Computed values

formula, system, functional, remark, quadrupole coupling C_Q of ²H [MHz], field-gradient asymmetry η
amorphous phase of In-Ga-Zn-O with 2:1:1 cation stoichiometry, "H atom (neighbours In at 1.79 Å (which has 4 O), In at 2.02 Å (5 O); nearest O at 2.39 and 2.69 Å) at an O vacancy holding two H (charge 0; as two H on metals; the missing O was bonded to 4 In; nearest metals In at 1.9 Å, In at 2.4 Å, In at 2.6 Å, In at 3.5 Å and In at 3.6 Å)", HSE06 on r²SCAN geometries, "such values missed their lab check, which had only other elements; a learned potential made the glass; includes a lasting rearrangement of the glass", 0.046, 0.64
a-InGaZnO₄ at a low density of 5.53 g/cm³, "H atom (of a hydroxyl; nearest O at 0.988 and 1.81 Å; its O has In at 2.06 Å (which has 5 O), In at 2.10 Å (6 O)) at interstitial H (charge +1; as a hydroxyl; nearest metals In at 2.6 Å, In at 2.6 Å, Ga at 2.8 Å, Zn at 3.1 Å and In at 3.1 Å)", r2SCAN, "such values missed their lab check, which had only other elements; a learned potential made the glass; includes a lasting rearrangement of the glass", 0.224, 0.07
amorphous indium zinc oxide with an atomic In:Zn ratio of 1:2, "H atom (neighbours Zn at 1.68 Å (which has 3 O), Zn at 1.74 Å (4 O), In at 1.95 Å (3 O); nearest O at 2.49 and 2.65 Å) at an O vacancy holding two H (charge 0; as two H on metals; the missing O was bonded to 4 In; nearest metals In at 2.3 Å, In at 2.6 Å, In at 2.6 Å, In at 2.8 Å and Zn at 3.0 Å)", r2SCAN, "such values missed their lab check, which had only other elements; a learned potential made the glass", -0.055, 0.23
amorphous gallium zinc oxide with an atomic Ga:Zn ratio of 1:2, "H atom (neighbours Zn at 1.60 Å (which has 3 O), Zn at 1.76 Å (3 O); nearest O at 2.60 and 2.72 Å) at interstitial H (charge -1; as H on metal; nearest metals Zn at 1.6 Å, Zn at 1.8 Å, Zn at 2.8 Å, Zn at 3.2 Å and Ga at 3.3 Å)", r2SCAN, "such values missed their lab check, which had only other elements; a learned potential made the glass; usually not the lowest form at this charge; includes a lasting rearrangement of the glass", 0.058, 0.54
amorphous In-Ga-Zn oxide (In:Ga:Zn = 1:1:4), "H atom (neighbours In at 1.77 Å (which has 5 O); nearest O at 2.45 and 2.72 Å) at interstitial H (charge -1; as H on metal; nearest metals In at 1.8 Å, Ga at 2.4 Å, Zn at 2.6 Å, Zn at 2.7 Å and Ga at 3.3 Å)", LAK on r²SCAN geometries, "such values missed their lab check, which had only other elements; a learned potential made the glass; usually not the lowest form at this charge", 0.052, 0.11
amorphous indium zinc oxide with an atomic In:Zn ratio of 1:3, "H atom (neighbours Zn at 1.77 Å (which has 4 O), Zn at 1.90 Å (4 O), In at 2.10 Å (5 O); nearest O at 2.50 and 2.54 Å) at interstitial H (charge -1; as H on metal; nearest metals Zn at 1.8 Å, Zn at 1.9 Å, In at 2.1 Å, Zn at 2.9 Å and Zn at 3.0 Å)", r2SCAN, "such values missed their lab check, which had only other elements; a learned potential made the glass; usually not the lowest form at this charge; the sign means little, as η is near 1", 0.031, 0.92
amorphous phase of In-Ga-Zn-O with 3:1:1 cation stoichiometry, "H atom (neighbours In at 1.80 Å (which has 5 O), In at 2.02 Å (4 O); nearest O at 2.56 and 2.85 Å) at an O vacancy holding one H (charge -1; as H on metal; the missing O was bonded to 3 In; nearest metals In at 1.8 Å, In at 1.9 Å, In at 2.1 Å, Ga at 3.5 Å and In at 3.7 Å)", LAK on r²SCAN geometries, "such values missed their lab check, which had only other elements; a learned potential made the glass; it may ionize in a larger cell; metals trap two of the electrons, and in HSE06 such forms are almost never as stable as charge +1", 0.062, 0.19
amorphous phase of In-Ga-Zn-O with 2:3:1 cation stoichiometry, "H atom (of a hydroxyl; nearest O at 0.969 and 2.25 Å; its O has Ga at 2.01 Å (which has 5 O), Ga at 2.10 Å (5 O), Ga at 2.17 Å (5 O)) at an O vacancy holding two H (charge +2; as one H on metal and a hydroxyl; the missing O was bonded to 1 In and 2 Ga; nearest metals Ga at 2.0 Å, In at 2.0 Å, Ga at 2.5 Å, Zn at 3.5 Å and Ga at 3.5 Å)", HSE06 on r²SCAN geometries, "such values missed their lab check, which had only other elements; a learned potential made the glass", 0.289, 0.03
amorphous phase of In-Ga-Zn-O with 4:1:1 cation stoichiometry, "H atom (of a hydroxyl; nearest O at 1.007 and 1.61 Å; its O has Ga at 1.85 Å (which has 4 O), In at 2.16 Å (4 O)) at an O vacancy holding two H (charge +2; as one H on metal and a hydroxyl; the missing O was bonded to 2 In, 1 Ga and 1 Zn; nearest metals In at 1.6 Å, Ga at 2.4 Å, In at 2.5 Å, Zn at 2.8 Å and In at 3.7 Å)", HSE06 on r²SCAN geometries, "such values missed their lab check, which had only other elements; a learned potential made the glass", 0.179, 0.14
amorphous indium gallium oxide with an atomic In:Ga ratio of 1:1, "H atom (neighbours Ga at 1.64 Å (which has 4 O), In at 2.09 Å (5 O); nearest O at 2.48 and 2.54 Å) at an O vacancy holding one H (charge -1; as H on metal; the missing O was bonded to 1 In and 2 Ga; nearest metals In at 1.5 Å, Ga at 1.7 Å, Ga at 2.7 Å, Ga at 3.5 Å and In at 3.7 Å)", r2SCAN, "such values missed their lab check, which had only other elements; a learned potential made the glass; metals trap two of the electrons, and in HSE06 such forms are almost never as stable as charge +1", 0.068, 0.16
amorphous phase of In-Ga-Zn-O with 2:1:2 cation stoichiometry, "H atom (neighbours In at 1.81 Å (which has 5 O), In at 2.00 Å (5 O); nearest O at 2.43 and 2.63 Å) at interstitial H (charge -1; as H on metal; nearest metals In at 1.8 Å, In at 2.0 Å, In at 3.0 Å, Ga at 3.0 Å and Zn at 3.2 Å)", HSE06 on r²SCAN geometries, "such values missed their lab check, which had only other elements; a learned potential made the glass; usually not the lowest form at this charge", 0.044, 0.70
amorphous phase of In-Ga-Zn-O with 1:2:1 cation stoichiometry, "H atom (of a hydroxyl; nearest O at 0.973 and 2.09 Å; its O has Zn at 2.03 Å (which has 4 O), In at 2.14 Å (6 O), In at 2.44 Å (6 O)) at interstitial H (charge +1; as a hydroxyl; nearest metals Zn at 2.4 Å, In at 2.6 Å, In at 2.6 Å, Ga at 2.9 Å and Ga at 3.0 Å)", HSE06 on r²SCAN geometries, "such values missed their lab check, which had only other elements; a learned potential made the glass", 0.276, 0.07
amorphous indium zinc oxide with an atomic In:Zn ratio of 1:5, "H atom (neighbours Zn at 1.69 Å (which has 3 O), Zn at 1.86 Å (4 O), Zn at 2.01 Å (2 O); nearest O at 2.72 and 2.90 Å) at an O vacancy holding one H (charge -1; as H on metal; the missing O was bonded to 4 Zn; nearest metals Zn at 1.8 Å, Zn at 1.9 Å, Zn at 2.1 Å, Zn at 2.7 Å and Zn at 3.1 Å)", r2SCAN, "such values missed their lab check, which had only other elements; a learned potential made the glass; it may ionize in a larger cell; metals trap two of the electrons, and in HSE06 such forms are almost never as stable as charge +1; the sign means little, as η is near 1", -0.037, 0.92
amorphous In-Ga oxide (In:Ga = 1:2), "H atom (neighbours In at 1.87 Å (which has 5 O), In at 1.88 Å (5 O); nearest O at 2.47 and 2.47 Å) at interstitial H (charge -1; as H on metal; nearest metals In at 1.9 Å, In at 1.9 Å, Ga at 2.7 Å, Ga at 2.8 Å and Ga at 3.3 Å)", HSE06 on r²SCAN geometries, "such values missed their lab check, which had only other elements; a learned potential made the glass; usually not the lowest form at this charge", 0.069, 0.18
amorphous phase of In-Ga-Zn-O with 3:2:1 cation stoichiometry, "H atom (of a hydroxyl; nearest O at 0.984 and 1.89 Å; its O has Ga at 2.05 Å (which has 6 O), In at 2.26 Å (5 O), In at 2.54 Å (5 O)) at interstitial H (charge +1; as a hydroxyl; nearest metals Ga at 2.4 Å, In at 2.6 Å, Zn at 2.6 Å, Ga at 2.8 Å and In at 3.1 Å)", LAK on r²SCAN geometries, "such values missed their lab check, which had only other elements; a learned potential made the glass", 0.240, 0.01
amorphous phase of In-Ga-Zn-O with 4:2:3 cation stoichiometry, "H atom (neighbours Zn at 1.57 Å (which has 3 O), In at 2.14 Å (5 O); nearest O at 2.51 and 2.57 Å) at interstitial H (charge -1; as H on metal; nearest metals Zn at 1.6 Å, In at 2.1 Å, In at 2.9 Å, In at 3.0 Å and In at 3.1 Å)", HSE06 on r²SCAN geometries, "such values missed their lab check, which had only other elements; a learned potential made the glass; usually not the lowest form at this charge", 0.069, 0.30
amorphous gallium zinc oxide with an atomic Ga:Zn ratio of 5:1, "H atom (neighbours Ga at 1.54 Å (which has 3 O), Ga at 1.81 Å (5 O); nearest O at 2.41 and 2.50 Å) at interstitial H (charge -1; as H on metal; nearest metals Ga at 1.5 Å, Ga at 1.8 Å, Ga at 3.0 Å, Ga at 3.1 Å and Ga at 3.2 Å)", HSE06 on r²SCAN geometries, "such values missed their lab check, which had only other elements; a learned potential made the glass; usually not the lowest form at this charge", 0.118, 0.08
amorphous indium gallium oxide with an atomic In:Ga ratio of 1:5, "H atom (of a hydroxyl; nearest O at 0.965 and 2.31 Å; its O has Ga at 1.94 Å (which has 5 O), In at 2.18 Å (5 O)) at interstitial H (charge -1; as a hydroxyl; nearest metals Ga at 2.4 Å, Ga at 2.7 Å, In at 2.7 Å, Ga at 2.9 Å and Ga at 3.6 Å)", HSE06 on r²SCAN geometries, "such values missed their lab check, which had only other elements; a learned potential made the glass; metals trap two of the electrons, and in HSE06 such forms are almost never as stable as charge +1; includes a lasting rearrangement of the glass", 0.305, 0.06
amorphous phase of In-Ga-Zn-O with 1:3:2 cation stoichiometry, "H atom (neighbours Ga at 1.69 Å (which has 3 O), In at 1.99 Å (4 O); nearest O at 2.69 and 2.77 Å) at an O vacancy holding two H (charge +2; as one H on metal and a hydroxyl; the missing O was bonded to 2 In, 1 Ga and 1 Zn; nearest metals Ga at 1.7 Å, In at 2.2 Å, Zn at 2.6 Å, In at 2.7 Å and Ga at 3.7 Å)", r2SCAN, "such values missed their lab check, which had only other elements; a learned potential made the glass", 0.062, 0.31
amorphous phase of In-Ga-Zn-O with 1:1:2 cation stoichiometry, "H atom (neighbours Zn at 1.65 Å (which has 3 O), In at 2.10 Å (5 O); nearest O at 2.63 and 2.78 Å) at an O vacancy holding one H (charge +1; as H on metal; the missing O was bonded to 1 In and 2 Zn; nearest metals Zn at 1.8 Å, In at 2.0 Å, Zn at 2.8 Å, Zn at 2.9 Å and Zn at 3.0 Å)", LAK on r²SCAN geometries, "such values missed their lab check, which had only other elements; a learned potential made the glass", 0.044, 0.65
am-Ga₂O₃, "H atom (neighbours Ga at 1.56 Å (which has 3 O), Ga at 1.92 Å (4 O); nearest O at 2.17 and 2.56 Å) at an O vacancy holding one H (charge +1; as H on metal; the missing O was bonded to 4 Ga; nearest metals Ga at 1.8 Å, Ga at 2.1 Å, Ga at 2.2 Å, Ga at 2.3 Å and Ga at 3.4 Å)", LAK on r²SCAN geometries, "such values missed their lab check, which had only other elements; a learned potential made the glass", 0.088, 0.32
amorphous phase of In-Ga-Zn-O with 5:1:3 cation stoichiometry, "H atom (neighbours Zn at 1.64 Å (which has 3 O), In at 2.02 Å (5 O), In at 2.43 Å (3 O); nearest O at 2.72 and 2.74 Å) at an O vacancy holding one H (charge -1; as H on metal; the missing O was bonded to 3 In and 1 Zn; nearest metals In at 1.9 Å, Zn at 2.3 Å, In at 2.3 Å, In at 2.5 Å and In at 3.7 Å)", HSE06 on r²SCAN geometries, "such values missed their lab check, which had only other elements; a learned potential made the glass; it may ionize in a larger cell; metals trap two of the electrons, and in HSE06 such forms are almost never as stable as charge +1", 0.041, 0.88
amorphous indium zinc oxide with an atomic In:Zn ratio of 1:1, "H atom (neighbours In at 1.80 Å (which has 4 O), In at 2.03 Å (5 O); nearest O at 2.64 and 2.76 Å) at an O vacancy holding one H (charge -1; as H on metal; the missing O was bonded to 2 In and 1 Zn; nearest metals In at 1.9 Å, Zn at 2.1 Å, In at 2.2 Å, In at 3.2 Å and Zn at 3.6 Å)", r2SCAN, "such values missed their lab check, which had only other elements; a learned potential made the glass; the structure isn't a minimum in HSE06; it may ionize in a larger cell; metals trap two of the electrons, and in HSE06 such forms are almost never as stable as charge +1", 0.073, 0.03
amorphous In-Ga-Zn oxide (In:Ga:Zn = 1:3:6), "H atom (of a hydroxyl; nearest O at 0.975 and 2.09 Å; its O has Ga at 1.98 Å (which has 4 O), Zn at 2.07 Å (5 O), Zn at 2.10 Å (4 O)) at interstitial H (charge -1; as a hydroxyl; nearest metals Ga at 2.4 Å, Zn at 2.5 Å, Zn at 2.6 Å, Zn at 2.7 Å and Ga at 2.9 Å)", LAK on r²SCAN geometries, "such values missed their lab check, which had only other elements; a learned potential made the glass; metals trap two of the electrons, and in HSE06 such forms are almost never as stable as charge +1; includes a lasting rearrangement of the glass", 0.270, 0.05
amorphous phase of In-Ga-Zn-O with 5:1:6 cation stoichiometry, "H atom (of a hydroxyl; nearest O at 1.015 and 1.56 Å; its O has Zn at 1.98 Å (which has 3 O), In at 2.21 Å (6 O), In at 2.23 Å (6 O)) at an O vacancy holding two H (charge +2; as one H on metal and a hydroxyl; the missing O was bonded to 1 In, 1 Ga and 1 Zn; nearest metals Zn at 1.7 Å, Ga at 2.0 Å, In at 2.8 Å, Zn at 3.3 Å and Zn at 3.3 Å)", LAK on r²SCAN geometries, "such values missed their lab check, which had only other elements; a learned potential made the glass", 0.154, 0.04